Calculated properties

| formula | space group | system | functional | remark | result |
|---|---|---|---|---|---|
| Mg2Zr2PdPtIn2 | P-4m2 | - | SCAN+rVV10 | - | atomic volume 18.7 Å³/atom |
| Ag6TaNbS8 | P-4m2 | - | MACE-MPA-0 (machine-learned potential) | - | heat of formation -0.49 eV atom⁻¹ |
| beta-Ti3Au | - | - | GGA-PBEsol | - | N(E) within ~0.2 eV of EF 0.952 states/eV per atom |
| Sc10FeRu | P-1 | - | HSE | - | computed electronic band gap 0.00 eV |
| GeC | P-4m2 | - | GGA-PBEsol | doubtful: it relaxed to a cell whose proportions differ from the given one's by over 8% | atomic volume 12.3 Å³/atom |
| Ca3Ga4Sn2 | C2/m | - | PET-OMat-S (machine-learned potential) | without LO-TO splitting | ω_max(Γ) 206 cm-1 |
| TaPd6Al | P4/mmm | +1% strain applied along the [001] axis | PET-OMat-S (machine-learned potential) | - | strain-induced change in total energy 0.648 meV atom⁻¹; applied uniaxial stress (σ > 0 for tension) 1.428 GPa |
| Cu2SnTe3 | Imm2 | under 3 GPa pressure | r²SCAN | - | N(E) within ~0.2 eV of EF 0.075 states/eV per atom |
| Zr2MnIr2NiAl2 | P-4m2 | - | r²SCAN-L | doubtful: it includes the strain energy of another functional's geometry | heat of formation -0.71 eV atom⁻¹ |
| MgSc2GeO6 | P-6m2 | - | rigid-ion Morse (force field) | - | softest optical mode frequency at q = 0 (negative if unstable) 87.89 cm-1 |
| Sr2NiAg | P6_3/mmc | lattice parameters set to Sr2NiCu values | MACE-MPA-0 (machine-learned potential) | - | elastic modulus C44 7.75 GPa; ν_VRH 0.358; polycrystalline longitudinal elastic wave velocity vl 3.373 km s⁻¹; polycrystalline transverse sound velocity 1.587 km s⁻¹; Debye temperature from elastic constants 169.9 K |
| orthorhombic perovskite strontium molybdenum trioxide | Imma | - | LDA | doubtful | N(E) within ~0.2 eV of EF 0.384 states/eV per atom |
| Pb2HgSnTeSe3 | Pm | - | GGA-PBEsol | - | N(E) within ~0.2 eV of EF 0.162 states/eV per atom |
| Zr3Rh2Ga4 | P-6 | - | r²SCAN+SOC | - | N(E) within ~0.2 eV of EF 0.349 states/eV per atom |
| Sr2ZrIrO6 | C2/m | - | r²SCAN | - | B0 179 GPa |
| CO2 (carbon dioxide) | Pbcn | under 2 GPa pressure | HSE06+D3 | - | electron band mass 0.71 mₑ |
| Ca2Ga2O5 | Ima2 | -1% biaxial strain in the (001) plane | r²SCAN | - | computed electronic band gap 3.09 eV |
| α-silver gallate | R-3m | +0.8% strain applied along the [0001] axis | HSE | doubtful | direction-averaged hole mass mh (harmonic mean) 0.694 mₑ |
| V2SnO6 | C2/c | - | MACE-MPA-0 (machine-learned potential) | without LO-TO splitting | ω_max(Γ) 852 cm-1 |
| TiMo2NiSi4 | Pm | - | r²SCAN | doubtful: it relaxed to a cell whose proportions differ from the given one's by over 8% | heat of formation -0.34 eV atom⁻¹ |
| HgZn3S4 | P3m1 | - | r²SCAN | without LO-TO splitting | ω_max(Γ) 340 cm-1 |
| Mn5Cr | Cmmm | - | GGA-PBEsol | - | N(E) within ~0.2 eV of EF 1.383 states/eV per atom |
| Pb2HfNbO6 | P4/mmm | - | rSCAN | doubtful: it includes the strain energy of another functional's geometry | heat of formation -2.48 eV atom⁻¹ |
| CaSn2Zn3O6 | P4mm | - | MN15-L | - | N(E) within ~0.4 eV of EF 0.057 states/eV per atom |